Calculated properties

KCu2VS4 (Ama2, No. 40) / DFT (r2SCAN) / optical dielectric constant calculated with r2SCAN 5.59
MoSI (F-43m, No. 216) / DFT (r2SCAN) / optical dielectric constant calculated with r2SCAN 8.70
SiAs4Se8 (F-43m, No. 216) / DFT (r2SCAN) / optical dielectric constant calculated with r2SCAN 13.03
Tl2(SeO3)3 (P21/c) / DFT (r2SCAN) / optical dielectric constant calculated with r2SCAN 3.83
CaLaAlO4 (P2_12_12_1, No. 19) / DFT (r2SCAN) / optical dielectric constant calculated with r2SCAN 3.41
BaGaAlSe4 (P4/nbm, No. 125) / DFT (r2SCAN) / optical dielectric constant calculated with r2SCAN 5.18
sinoite (disilicon dinitride oxide) / DFT (r2SCAN) / optical dielectric constant calculated with r2SCAN 3.19
TlCuTe (P21/m) / DFT (r2SCAN) / optical dielectric constant calculated with r2SCAN 16.58